neodymium sulfide iodide (space group R-3m, no. 166) by HSE06 (remark: 4f levels left out) → calculated Eg^dir 3.59 eV, calculated Eg (with SOC) 3.17 eV
Sc4GeS3 (space group I4/mmm) by r2SCAN → bulk modulus B0 98 GPa
tetragonal strontium hafnate by r2SCAN+U, at the ground state's structure → estimated depth of the Ce³⁺ 5d level below the conduction band edge 0.38 eV
LiPN2 (space group I-42d) by HSE06+D3 → calculated Eg^dir 5.97 eV, mass density 3.07 g/cm3, energy above the convex hull of competing phases -227 meV/atom
CoAs (space group P63/mmc) by r2SCAN+rVV10 (remark: the magnetic order is undecided) → maximum magnetic moment on an individual atom 0.45 μB, μ0M 0.00 T, spin polarization ratio at the Fermi energy (absolute value) 0.00 %, ferromagnetic stabilization energy relative to the lowest competing magnetic order -3 meV per magnetic atom
Cu8Sn3MoSe4S8 (space group Cm, no. 8) by r2SCAN → mass density 5.14 g/cm3, energy above the convex hull of competing phases 85 meV/atom, cohesive energy per atom 3.71 eV per atom
Y2NbC2 (space group C2/c) by r2SCAN → total magnetic moment per atom 0.00 μB per atom
(11-22)-oriented 14H-silicon carbide surface (space group P3m1, no. 156) by r2SCAN (remark: may be polar) → surface energy per unit area 3.27 J/m2 [measured: SiC (hexagonal, P63mc): mean surface energy 3 J/m²]
HfZr2Ge2 (space group P4/mbm, no. 127) by r2SCAN+rVV10 → shear modulus μ 91 GPa, Young modulus 224 GPa
Pd3Te4 (space group C2/m, no. 12), B interstitial by r2SCAN → binding energy for single-B insertion -2.16 eV, lattice volume expansion due to a single boron interstitial 13.2 Å3, total magnetic moment of the cell with one extra B atom relative to the pristine cell 0.00 μB
(1 1 2)-oriented Ba4Zr3TiO12 surface (space group I4mm, no. 107) by r2SCAN → surface energy per unit area 1.33 J/m2
CuHgInTe3 (space group C222_1, no. 20) by HSE06+D3 → total magnetic moment per atom 0.00 μB per atom
Li2Pd5Si (space group Cmcm, no. 63) by r2SCAN → formation energy from the elements -0.47 eV per atom
AlRuO4 (space group P2_1/c, no. 14), Se interstitial by r2SCAN (remark: with one Al atom pushed out of its site, may include the filling of a band, with the framework broken) → binding energy for single-Se insertion -1.09 eV
HfVAs (space group Pnma, no. 62) by r2SCAN → mass density 10.43 g/cm3, energy above the convex hull of competing phases -84 meV/atom, cohesive energy per atom 5.52 eV per atom, electronic density of states at the Fermi level N(EF) 0.37 per eV per atom
GdBiS3 (space group R3c, no. 161) by r2SCAN → shear modulus μ 20 GPa, Young modulus 53 GPa
Mg3InGaO6 (space group R3m, no. 160) by HSEsol → calculated Eg^dir 3.92 eV, mass density 4.65 g/cm3, energy above the convex hull of competing phases 60 meV/atom
KGd(CO3)2 (space group C2/c, no. 15), gap: HSE06, wavelength: 589, thickness: 500 by r2SCAN+rVV10 with independent particles and HSE06's gap, where absorption reaches 1 per μm → photon energy at α = 1 × 10⁴ cm⁻¹ 6.29 eV
AlVO3 (space group R-3, no. 148) by r2SCAN+rVV10, without spin-orbit coupling, averaged at 300 K, over all directions → average hole effective mass 4.88 m_0
rock-salt barium telluride by the study of doping limits (r2SCAN+rVV10, against HSE06's band edges) → depth of the n-type pinning level below the bottom of the conduction band -1.39 eV, EF − EV at the p-type doping limit -0.41 eV, minimum of the electron and hole doping limits -1.39 eV
BaCu2Ga (space group R-3m, no. 166) by r2SCAN → mass density 6.18 g/cm3, energy above the convex hull of competing phases 4 meV/atom, cohesive energy per atom 3.42 eV per atom, electronic density of states at the Fermi level N(EF) 0.45 per eV per atom
wurtzite-stannite Cu2HgGeS4 by r2SCAN → energy cost of the most favourable interchange of two atoms of different species 0.35 eV
(0001)-oriented Tl6SnBr8 surface (space group R-3, no. 148) by the study of adsorption in HSE06+D4 (starting from r2SCAN+rVV10's structures) → ΔE_ads(CO) at the HSE06-D4 level -0.19 eV
CdZnS2 (space group P-4m2) by HSE06 → calculated energy band gap 2.54 eV